DFT results

| compound | system | theory | remark | Co 2p3/2 core-level shift with respect to the substrate line [eV] |
|---|---|---|---|---|
| clean Co(0001) | surface Co atom (bonded to H and 9 Co, and to Si of the adsorbate; 0.1 Å above the adsorbate-free surface's top heavy atom; one of 2 alike) beside the adsorbed product of the step SiH3(NiPr2) → SiH3* + NiPr2*, areal coverage of 1.19 per square nanometer | PBEsol ΔSCF on r2SCAN+rVV10 geometries | its lab check passed, but had no case like this; the product may have lower forms; about the mean of a spin-split line | -0.04 |